FeTi3Sb2P6O24 (R3, no. 146) was studied in r2SCAN+U, where its effective electron mass in the c direction equals 41 m₀. ScLi2RbBr6 (R-3, no. 148) was studied in r2SCAN+rVV10, where its in-plane (ab) electron effective mass equals 5.3 m₀. Within r2SCAN+rVV10, C24H20Cl2O2 (P-1) is found to have an electron effective mass along a direction 6° from [100] of 2.4 m₀, an effective mass of electrons at an angle of 13° to [11−1] of 3.8 m₀ and an effective mass of electrons at an angle of 21° to [1−1−1] of 9.4 m₀. SnSrBa (Pnma, no. 62) was studied in r2SCAN, where its me*[100] equals 0.29 m₀, its effective electron mass in the c direction equals 0.31 m₀ and its electron effective mass along [010] equals 0.42 m₀.